DFT results

Within r2SCAN meta-GGA, CdNbPt₂ (space group P4/mmm) (remark: without LO-TO splitting) is found to have a top zone-centre optical mode of 226 cm-1.
Within rigid-ion Morse (force field), Zn₅NiO₆ (space group C2/m) (+3% [100]/[010] shear strain) (remark: without LO-TO splitting) is found to have a top zone-centre optical mode of 725 cm-1.
Within r2SCAN meta-GGA, ordered In₀.₇₅Ga₀.₂₅P₀.₂₅Sb₀.₇₅ (space group R3m) is found to have an average volume per atom of 31.2 A^3/atom.
Within optB86b-vdW+SOC, Mn₂GeSe₄ (space group Cmmm) (remark: not the ground state) is found to have a mean density of states in a window of roughly ±0.2 eV centred on EF of 0.395 states/eV per atom, a largest on-site spin moment of 3.967 Bohr magnetons and a magnitude of the largest atomic orbital magnetic moment of 0.026 Bohr magnetons.
MgBeGe₂As₄ (space group I4̄) was studied in PET-OMAD-S (machine-learned potential), where its Hill-averaged shear modulus GH equals 30.66 GPa, its Young's modulus (Voigt–Reuss–Hill average) equals 78.86 GPa, its C11 equals 88.23 GPa, its C12 equals 47.66 GPa, its C13 equals 47.61 GPa and its C33 equals 90.79 GPa.
AgMgAlTe₃ (space group Cm) was studied in r2SCAN meta-GGA, where its mean Mg-site bond distance (CN = 4) equals 2.789 Å.
Within AFQMC, InGaSTe (space group P3m1) is found to have a cohesive energy per atom of 3.179 eV atom⁻¹.
CdAs₂ (space group I4₁22) was studied in r2SCAN meta-GGA, where its average volume per atom equals 25.5 A^3/atom.